Simulation summary

PBEsol predicts that the band of the Si-O stretch of O bonded to two Si (mixed with the O-Si stretch of SiH3 bonded to O; one mode per cell) at the reacting site before the step O-SiH3* + H2O → O-SiH2(OH)* + H2 (earlier: SiH3(NiPr2) binds at O-H and loses NiPr2 as HNiPr2) on low-cristobalite SiO₂(101) (single-silanol coverage: 4.9 nm⁻²) (1.6 nm² cell) has a mean length of the stretching bonds of 1.613 Å. PBEsol predicts that the band of the Se-H stretch of SeH bonded to Si (one mode per cell) at the reacting site after the step H2Se(g) → SeH* + H* (at the two atoms of one dimer (bare Si and bare Si)) on otherwise Cl-passivated Si(001)-(2×1) surface (2.4 nm² cell) (remark: the product may have lower forms) has a mean length of the stretching bonds of 1.491 Å.